[DFT-r2SCAN] Co4Ga3Ge (R-3m): formation energy from the elements = -0.12 eV/atom